First-principles data

1. GeO<sub>2</sub> [Pna2<sub>1</sub>], +1% uniaxial strain along [100]: r2SCAN meta-GGA static ε<sub>r</sub> 5 [observed: unstrained GeO2 (phase not stated): static permittivity = 7.44 (in the basal plane, 298 K, infrared)]
2. β-BeO, +4.5% biaxial strain in the (110) plane: r2SCAN+D3(BJ) static ε<sub>r</sub> 8 [observed: unstrained BeO (wurtzite, P63mc): static permittivity = 6.5 (293 K, at 1 MHz)]
3. magnesium scandium oxide MgSc<sub>2</sub>O<sub>4</sub> [Imma]: DFT (PBEsol) static ε<sub>r</sub> 13
4. Ca2Zr2PbGeO10 [P1]: r2SCAN meta-GGA static ε<sub>r</sub> 17
5. Ba<sub>2</sub>ZnTeO<sub>6</sub> [Fm-3m]: DFT (PBEsol) (remark: doubtful) static ε<sub>r</sub> 20
6. BaNiF6 [R-3m], +2% uniaxial strain along [1-100], other dimensions held: r2SCAN meta-GGA static ε<sub>r</sub> 8
7. RbCdIrBr<sub>5</sub>Cl [P1]: DFT (PBEsol) static ε<sub>r</sub> 6
8. PSeCl [P3m1]: DFT-LDA (remark: doubtful) static ε<sub>r</sub> 52
9. MgAl2Se4 [I-42m]: DFT-LDA static ε<sub>r</sub> 8
10. Na<sub>2</sub>SiSeO<sub>6</sub> [R3], +0.75% biaxial strain in the (11-20) plane: DFT (PBEsol) static ε<sub>r</sub> 8
11. CsKWO<sub>2</sub>F<sub>4</sub> [Cm]: r2SCAN meta-GGA static ε<sub>r</sub> 8
12. scandium indium tungsten oxide ScInWO<sub>6</sub> [P-31c]: DFT (PBEsol) static ε<sub>r</sub> 26
13. In2PbCl6 [R3], on the lattice of In2PbBr6: DFT (PBEsol) static ε<sub>r</sub> 12
14. cesium potassium zinc phosphide Cs<sub>2</sub>K<sub>2</sub>ZnP<sub>2</sub> [R-3m], +0.75% biaxial strain in the (11-20) plane: DFT (PBEsol) (remark: doubtful) static ε<sub>r</sub> 10
15. cesium potassium lithium phosphide Cs<sub>3</sub>KLi<sub>2</sub>P<sub>2</sub> [Pm]: DFT (PBEsol) (remark: doubtful) static ε<sub>r</sub> 16
16. KCP [Cc]: r2SCAN meta-GGA static ε<sub>r</sub> 6
17. InBN<sub>2</sub> [P-4m2]: DFT (PBEsol) (remark: doubtful) static ε<sub>r</sub> 18
18. NaCaAsO<sub>4</sub> [I-4]: r2SCAN meta-GGA static ε<sub>r</sub> 5
19. wurtzite MgTe [P6<sub>3</sub>mc]: DFT (PBEsol) static ε<sub>r</sub> 8 [observed: static permittivity = 6.1 (β, wurtzite)]
20. MgZnGe<sub>2</sub>P<sub>4</sub> [I-4]: r2SCAN meta-GGA static ε<sub>r</sub> 12
21. Rb<sub>2</sub>ZrCl<sub>4</sub>Br<sub>2</sub> [I4/mmm], on the lattice of Rb2TiCl4Br2: DFT (PBEsol) static ε<sub>r</sub> 8
22. silver scandium indium bromide Ag<sub>2</sub>ScInBr<sub>6</sub> [R3]: r2SCAN meta-GGA static ε<sub>r</sub> 14
23. lanthanum aluminum lutetium oxide LaAl<sub>2</sub>LuO<sub>6</sub> [P3m1]: r2SCAN+D3(BJ) static ε<sub>r</sub> 14
24. Ba<sub>2</sub>Bi<sub>2</sub>O<sub>2</sub>S<sub>3</sub> [C2/m], -0.75% biaxial strain in the (100) plane: DFT (PBEsol) static ε<sub>r</sub> 37